We ran one-shot HSE06 on r²SCAN+rVV10 orbitals and geometries on a substrate-free ZrO2 film with a thickness of 5 cation layers, cut parallel to the (111) plane of the polar Pca21 crystal (polar axis c, with 2 × (OH⁻ added on the positive face and H⁺ added on the negative face) per 46 Å² cell) (remark: not checked against measurements; includes the effect of the field from its faces' net charge) and found that its excess energy per surface area (mean of both faces, relative to the crystal and free H2O at 0 K) is 0.736 J/m², its energy relative to the bulk monoclinic (P21/c) phase and free H2O at 0 K is 272.5 meV per cation and its energy change from the bare film (per pair of charges put on the faces, taking up H2O, negative if favorable) is -1.455 eV. When a substrate-free HfO2 film with a thickness of 8 cation layers, cut parallel to the (011) plane of the polar Pca21 crystal (polar axis c, at +3% biaxial strain, bare, faces named by its polarization as cut) is calculated with r²SCAN+rVV10 (remark: not checked against measurements; the film left that phase as it relaxed, and what it became depends on the search), the excess energy per surface area (mean of both faces, relative to the equally strained crystal) is 1.791 J/m², the energy relative to the bulk monoclinic (P21/c) phase without strain is 664.6 meV per cation and the vacuum level at the polarization's positive face minus that at its negative face is 0.00 eV. When a free-standing (001) film of 6 cation layers cut from tetragonal (P42/nmc) Hf0.5Zr0.5O2 (indexed on a 3.6 × 3.6 × 5.2 Å cell, Hf and Zr in alternate planes, with 2 × (O replaced by 2 F) on each face per 26 Å² cell) is calculated with PBEsol on r²SCAN+rVV10 geometries (remark: not checked against measurements; the film left that phase as it relaxed, and what it became depends on the search), the excess energy per surface area (mean of both faces, relative to the crystal and free HF and H2O at 0 K) is -1.189 J/m², the energy relative to the bulk monoclinic (P21/c) phase and free HF and H2O at 0 K is -210.3 meV per cation, the energy change from the bare film (per O replaced by 2 F, taking up HF and giving off H2O, negative if favorable) is -2.067 eV and the magnitude of the difference between its faces' vacuum levels is 0.01 eV.